First-principles data

## double perovskite Ba2ScNbO6 (Fm-3m)
r2SCAN shifted to the HSE06 gap results
direct-transition absorption onset at α = 10 × 10⁴ cm⁻¹: 4.81 eV
direct absorption coefficient at 589 nm: 0.00 per μm
maximum theoretical PV efficiency for a 0.5-micrometer-thick absorber (direct absorption only): 0.0 %

## Cs<sub>3</sub>(BH<sub>4</sub>)(B<sub>12</sub>H<sub>12</sub>) (P23)
r2SCAN shifted to the HSE06 gap results
direct-transition absorption onset at α = 10 × 10⁴ cm⁻¹: 6.98 eV
direct absorption coefficient at 589 nm: 0.00 per μm
maximum theoretical PV efficiency for a 0.5-micrometer-thick absorber (direct absorption only): 0.0 %